Within r²SCAN, TiNi2Cu [I4/mmm, tetragonal] is found to have a reflectance (450 nm) of 57 %, a reflectance (550 nm) of 57 %, a reflectance (633 nm) of 58 % and a reflectance (650 nm) of 58 %. Within r²SCAN, Co4PdSe8 [F-43m] is found to have a mean Bader charge (Co) of 0.54 e, a mean Bader charge (Pd) of 0.13 e and a mean Bader charge (Se) of -0.28 e. Y3ZnAl2 [P-3m1] was studied in r²SCAN, where its resistivity times mean free path along worst axis equals 23.8 ×10⁻¹⁶ Ω m². Within r²SCAN, Li6AuCd5 [Immm, orthorhombic] is found to have a permittivity at 633 nm (ε1) of -21 and a permittivity at 633 nm (ε2) of 13. Zr3Co8Au [P3m1, trigonal] was studied in r²SCAN, where its plasma frequency equals 2.41 eV, its rms Fermi velocity equals 1.66 ×10⁵ m/s, its resistivity times mean free path equals 16.7 ×10⁻¹⁶ Ω m², its lowest plasma frequency equals 2.39 eV, its highest plasma frequency equals 2.42 eV and its resistivity times mean free path along best axis equals 16.3 ×10⁻¹⁶ Ω m². Ca7Mg3 [C2/m, monoclinic] was studied in r²SCAN, where its elastic constant (C11) equals 38.2 GPa, its elastic constant (C12) equals 18.3 GPa, its elastic constant (C13) equals 10.4 GPa, its elastic constant (C22) equals 33.8 GPa, its elastic constant (C23) equals 11.9 GPa and its elastic constant (C33) equals 37.4 GPa. Within r2SCAN+rVV10, CaCe2Te4 [I-42d, tetragonal] is found to have a band centre from the valence band top (filled shells, Te 5p) of -2.35 eV. Within r²SCAN, ZrAsP [Pnma, orthorhombic] is found to have a states at the Fermi level per eV per atom of its element (Zr 4d) of 0.16, a states at the Fermi level per eV per atom of its element (As 4s) of 0.013, a states at the Fermi level per eV per atom of its element (As 4p) of 0.054 and a states at the Fermi level per eV per atom of its element (P 3p) of 0.067. Sc6SbSe3 [P2_1/m, monoclinic] was studied in r²SCAN, where its bulk modulus equals 70 GPa. Within r²SCAN, Sr2Pd4Ga3 [Cmce] is found to have a mean Bader charge (Sr) of 1.34 e, a mean Bader charge (Pd) of -0.79 e and a mean Bader charge (Ga) of 0.16 e. Within r2SCAN+U, K4NaPu3O12 [C2/m, monoclinic] is found to have an other spins edge below the valence band top of 0.69 eV and an other spins edge above the conduction band bottom of 0.34 eV. ScNi4B [P6/mmm] was studied in r²SCAN, where its permittivity at 633 nm (ε1) equals -8.5 and its permittivity at 633 nm (ε2) equals 25.